Simulation summary

[r2SCAN meta-GGA] LaY2PuS4 (P2/m): V/N = 22.6 Å^3/atom
[r2SCAN meta-GGA] MnZn13 (C2/m): V/N = 14.4 Å^3/atom